Computed values

* monoclinic Ga2Se5 (C2/m, no. 12): r2SCAN+D3(BJ) lattice parameter a 12.47 Å, b 3.781 Å, unit cell dimension c 9.121 Å, density ρ 5.087 g/cm^3, average nearest-neighbor distance 2.420 Å, lattice angle β of the conventional cell 125.8 °
* monoclinic Ga2Al3BAs6 (Pm, no. 6), Si-on-Ga substitution (site 2 of 2), site fraction 1/4: DFT (r2SCAN) lattice parameter a 6.836 Å, b 3.899 Å, unit cell dimension c 9.546 Å, average distance from the dopant site to its 4 nearest neighbors 2.408 Å, volume change per atom -0.184 %
* triclinic AgSe2O5 (P-1, no. 2), Cd-on-Ag substitution, site fraction 1/4: rVV10 lattice parameter a 5.484 Å, b 6.931 Å, unit cell dimension c 7.671 Å, average distance from the dopant site to its 4 nearest neighbors 2.207 Å, volume change per atom 0.261 %
* trigonal TaW2N3 (P3m1, no. 156): DFT-PBEsol lattice parameter a 2.968 Å, unit cell dimension c 18.80 Å
* monoclinic Fe5Ni6Si (C2/m, no. 12): DFT-PBEsol lattice parameter a 12.10 Å, b 4.926 Å, unit cell dimension c 4.300 Å
* MoO3-II, Gd-on-Mo substitution, site fraction 1/8: rVV10 lattice parameter a 3.988 Å, b 3.734 Å, unit cell dimension c 7.371 Å, average distance from the dopant site to its 4 nearest neighbors 2.262 Å, volume change per atom 1.510 %
* trigonal Au2Ag7 (P-31m, no. 162), Ni-on-Au substitution, 25% Ni doping: DFT (r2SCAN) lattice parameter a 4.984 Å, unit cell dimension c 7.085 Å, average distance from the dopant site to its 12 nearest neighbors 2.848 Å, volume change per atom -2.239 %
* Al6N3P2As (Pm), Te substituting for As, 1 in 4: DFT (r2SCAN) lattice parameter a 6.130 Å, b 3.487 Å, unit cell dimension c 8.484 Å, average distance from the dopant site to its 4 nearest neighbors 2.556 Å, volume change per atom 1.062 %
* infinite-layer SrCuO2 (P4/mmm, no. 123), Ti-on-Cu substitution, site fraction 1/8: DFT (r2SCAN) lattice parameter a 3.939 Å, unit cell dimension c 3.435 Å, average distance from the dopant site to its 4 nearest neighbors 1.926 Å, volume change per atom 1.294 %
* orthorhombic LaRh2Zn5 (Immm, no. 71), Ga-on-Zn substitution (9-fold site), site fraction 1/20: DFT (r2SCAN) lattice parameter a 3.998 Å, b 7.484 Å, unit cell dimension c 9.316 Å, average distance from the dopant site to its 9 nearest neighbors 2.753 Å, volume change per atom 0.120 %
* trigonal Cu8In3Sn (P3m1, no. 156): DFT (r2SCAN) lattice parameter a 5.033 Å, unit cell dimension c 8.117 Å
* La2LuScO6 (P-6m2), S substituting for O (next to 3 Lu), 1 in 24: hybrid DFT (HSE06) lattice parameter a 3.846 Å, unit cell dimension c 12.42 Å, average distance from the dopant site to its 3 nearest neighbors 2.451 Å, volume change per atom 2.161 %
* cubic Sc4Rh7Ge6 (Im-3m, no. 229), Nb-on-Sc substitution, site fraction 1/8: DFT (r2SCAN) lattice parameter a 8.108 Å, average distance from the dopant site to its 12 nearest neighbors 2.869 Å, volume change per atom -0.520 %
* MnFe3Co2 (Cmmm): DFT-PBEsol lattice parameter a 3.972 Å, b 11.92 Å, unit cell dimension c 2.785 Å, density ρ 8.574 g/cm^3, average nearest-neighbor distance 2.419 Å, shortest interatomic distance d_min 2.418 Å
* orthorhombic SnSi3CGe3 (Pmm2, no. 25): DFT (r2SCAN) lattice parameter a 3.760 Å, b 7.711 Å, unit cell dimension c 5.349 Å
* monoclinic GaAlO3 (Cm, no. 8), N-on-O substitution (site 1 of 9), site fraction 1/27: DFT (r2SCAN) lattice parameter a 15.97 Å, b 3.075 Å, unit cell dimension c 6.138 Å, average distance from the dopant site to its 3 nearest neighbors 1.809 Å, volume change per atom 0.528 %
* U3O8 (P-62m): DFT-PBEsol lattice parameter a 6.760 Å, unit cell dimension c 4.125 Å, density ρ 8.567 g/cm^3, average nearest-neighbor distance 2.105 Å, shortest interatomic distance d_min 2.063 Å [experimental value: U3O8 (orthorhombic, Amm2): density = 8.34 g/cm³ (empirical density)]
* orthorhombic Zn2VO4 (Imma, no. 74), Al-on-Zn substitution (6-fold site), site fraction 1/8: DFT (r2SCAN) lattice parameter a 5.910 Å, b 5.909 Å, unit cell dimension c 8.337 Å, average distance from the dopant site to its 6 nearest neighbors 1.913 Å, volume change per atom -1.520 %
* tetragonal Ba3SiO5 (I4/mcm, no. 140), Fe-on-Si substitution, site fraction 1/4: DFT (r2SCAN) lattice parameter a 7.286 Å, unit cell dimension c 11.41 Å, average distance from the dopant site to its 4 nearest neighbors 1.781 Å, volume change per atom 0.841 %
* RbBrF2 (P63/mmc), Se substituting for Br, 1 in 8: DFT (r2SCAN) lattice parameter a 4.581 Å, unit cell dimension c 11.84 Å, average distance from the dopant site to its 2 nearest neighbors 1.973 Å, volume change per atom -0.162 %
* tetragonal TaZn2Ga4 (I4/mmm, no. 139), Sn-on-Ga substitution, site fraction 1/16: DFT (r2SCAN) lattice parameter a 5.567 Å, unit cell dimension c 7.694 Å, average distance from the dopant site to its 10 nearest neighbors 2.843 Å, volume change per atom 1.941 %
* monoclinic TiRh2Fe (C2/m, no. 12): DFT-PBEsol lattice parameter a 5.429 Å, b 5.432 Å, unit cell dimension c 3.583 Å, density ρ 9.729 g/cm^3, average nearest-neighbor distance 2.626 Å, mean Fe–neighbor distance (12 nearest neighbors) 2.656 Å
* cubic TaRu2In (Fm-3m, no. 225): DFT (r2SCAN) lattice parameter a 6.338 Å, density ρ 12.99 g/cm^3, average nearest-neighbor distance 2.744 Å, shortest interatomic distance d_min 2.744 Å
* hexagonal Ni2Ge (P6_3/mmc, no. 194): DFT (r2SCAN) lattice parameter a 3.978 Å, unit cell dimension c 5.037 Å [experimental value: a = 3.95, c = 5.04 Å (NiAs type, composition may deviate from nominal)]